Calculated properties

Cu3NaSe4Ti (space group P-43m) by r2SCAN => theoretical VBM–CBM gap 1.6 eV
ILuO4Sb2 (space group P4/mmm) by HSE06 => theoretical VBM–CBM gap 1.4 eV
B4Mo3Nb (space group Amm2) by r2SCAN => theoretical VBM–CBM gap 0.0 eV
Na2HPO3·5H2O (space group Pmn21) by r2SCAN+rVV10 => theoretical VBM–CBM gap 5.9 eV
Sc6Ge2Te3S (space group C2/m) by HSE06 => theoretical VBM–CBM gap 0.0 eV
Pd2PtTe4 (space group C2/m) by HSE06 => theoretical VBM–CBM gap 0.0 eV
RbSSbSe (space group P-1) by HSE06 => theoretical VBM–CBM gap 2.2 eV
AgSn5 (space group Cmmm) by r2SCAN => theoretical VBM–CBM gap 0.0 eV
P6Pd12Sr (space group R-3m) by r2SCAN => theoretical VBM–CBM gap 0.0 eV
AuInS2 (space group I-42m) by HSE06 => theoretical VBM–CBM gap 2.8 eV
Cu4Na2S3 (space group C2/m) by HSE06 => theoretical VBM–CBM gap 0.8 eV
Fe3O2(BO3) (space group Pbam) by HSE06 => theoretical VBM–CBM gap 1.6 eV
As6CaO24Ti4 (space group R-3) by r2SCAN => theoretical VBM–CBM gap 3.5 eV
Cs2CuSb (space group Cmcm) by HSE06 => theoretical VBM–CBM gap 1.9 eV
Th(C2O4)2·2H2O (space group C2/c) by HSE06 => theoretical VBM–CBM gap 5.2 eV
Au8Sr3 (space group Immm) by r2SCAN => theoretical VBM–CBM gap 0.0 eV
Li2NpO3 (space group Cmmm) by HSE06 => theoretical VBM–CBM gap 3.1 eV
AgI6NaPu (space group P312) by HSE06 => theoretical VBM–CBM gap 0.8 eV
AsNi5Sc (space group P4/mmm) by HSE06 => theoretical VBM–CBM gap 0.0 eV
Co3PaO6 (space group P-1) by HSE06 => theoretical VBM–CBM gap 2.3 eV
BaN2O2Si2 (space group Pbcn) by HSE06 => theoretical VBM–CBM gap 4.4 eV [lab value: BaN2O2Si2 (phase not stated): band gap 6.6 eV]
Ba2F2Po (space group I4/mmm) by HSE06 => theoretical VBM–CBM gap 2.8 eV
Na4PuO4(OH)3·2H2O (space group P-1) by HSE06 => theoretical VBM–CBM gap 3.6 eV
CrCs2H6Li (space group P-3m1) by HSE06 => theoretical VBM–CBM gap 4.8 eV
AuFrS2 (space group Cmcm) by r2SCAN+rVV10 => theoretical VBM–CBM gap 1.3 eV
ZnAl10O16 (space group R3m) by HSE06 => theoretical VBM–CBM gap 6.4 eV
Au4Ca2Pt3 (space group Fmmm) by HSE06 => theoretical VBM–CBM gap 0.0 eV
AlGaMgSe4 (space group I-4) by HSE06 => theoretical VBM–CBM gap 3.4 eV
BaFeO8P2 (space group C2/m) by HSE06 => theoretical VBM–CBM gap 0.0 eV
Ca4GaSb (space group Pnma) by HSE06 => theoretical VBM–CBM gap 0.3 eV
IO5Rb4 (space group I4) by HSE06 => theoretical VBM–CBM gap 1.7 eV
InRh6Sc5 (space group Cmmm) by r2SCAN => theoretical VBM–CBM gap 0.0 eV